At the PBE0-D3(BJ) level, the gas-phase reaction Al(SiH3)Cl2 → AlCl2 + SiH3 (remark: not checked against measurements) shows a BDE at 298 K of 284.7 kJ mol⁻¹ and a ΔS of reaction at T = 298 K and p = 1 bar of 159 J/(mol K).